Calculated properties

We ran r2SCAN on TiCo2AsP in P-3m1 (2 + 2 superlattice) and found that its formation energy is -0.62 eV per atom. We ran HSE06 on Sc2TaNbN4 in R3m (1 + 1 superlattice) and found that its formation energy is -1.70 eV per atom.